Calculated properties

We ran DFT-r2SCAN on La3Mg7Al4 [C2/m, #12] (remark: metallic, and in good metals electrons carry most of the heat) and found that its ratio of bulk modulus to shear modulus is 1.59, its speed of longitudinal sound waves is 5.18 km/s, its shear sound velocity is 3.03 km/s, its mean sound speed is 3.36 km/s, its θD is 343 K and its theoretical minimum κL is 0.73 W/(m K).
We ran DFT-r2SCAN on La2Pt5Zn3 [Ibam, #72] and found that its plasma energy ħω_p is 2.86 eV, its RMS Fermi velocity is 4.78 ×10⁵ m/s, its resistivity–mean free path product (ρλ) is 31.7 ×10⁻¹⁶ Ω m², its plasma frequency along the direction where it is lowest is 2.23 eV, its maximum plasma frequency is 3.60 eV and its ρλ product along the best axis is 22.7 ×10⁻¹⁶ Ω m².